DFT results

SiMe3(NEt2) adsorbed on Ru(0001), with a quarter layer of O in hcp hollows (2×2) (coverage 0.99 per nm², intact) was studied in rev-vdW-DF2, where its shortest bond length between an H atom of the adsorbate and an Ru atom of the surface equals 2.04 Å.

Within rev-vdW-DF2, H2 adsorbed on bare RuAl(110) (coverage 1.00 per nm², intact) (remark: partly dissociated, with a bond stretched by over 18%) is found to have a shortest bond length between an H atom of the adsorbate and an Ru atom of the surface of 1.71 Å.